Within PBE, MoReTe4 [P-6m2] (at 6 GPa) is found to have a calculated energy gap of 0.0 eV.
Co3HgC [Pm-3m] was studied in optB88-vdW, where its DOS within ~0.2 eV of EF equals 1.090 states/eV per atom, its DOS spin polarization near EF equals -58.06 % and its maximum local spin moment equals 0.385 μB.